Calculated properties

formula & system & functional & remark & result \\
\hline
a Si dangling bond (backed by three O) near the interface of SiO2 on Si0.75Ge0.25(110) strained to Si & 4.3 Å into the amorphous SiO2 from interface 2, total charge +1, reaction: Si-H + H on an anion → bare Si + H2 & HSE06 hybrid DFT & one path at one site in one model; this method missed its lab check & energy of the reaction's starting state measured from an isolated uncharged dangling bond, H$_2$ in vacuum and a hole at the Si$_{0.75}$Ge$_{0.25}$ valence-band top -1.06 eV; activated-complex energy relative to an isolated uncharged dangling bond, H$_2$ in vacuum and a hole at the Si$_{0.75}$Ge$_{0.25}$ valence-band top -0.12 eV; E$_{final}$ − [E(isolated DB⁰) + E(H$_2$, gas) + E(h⁺ at Si$_{0.75}$Ge$_{0.25}$ VBM)] -0.30 eV \\
a Si dangling bond (backed by two Si and one Ge) near the interface of HfO2/SiO2 on Si0.75Ge0.25(001) strained to Si & 0.4 Å into the Si0.75Ge0.25 from interface 1, the upper (001) face of Si0.75Ge0.25 against SiO2, total charge +1, reaction: Si-H + H in a bond of the channel → bare Si + H2 & HISS & one path at one site in one model; the reactants have a lower arrangement; the same calculation in HSE06 missed its lab check & energy of the reaction's starting state measured from an isolated uncharged dangling bond, H$_2$ in vacuum and a hole at the Si$_{0.75}$Ge$_{0.25}$ valence-band top -0.40 eV \\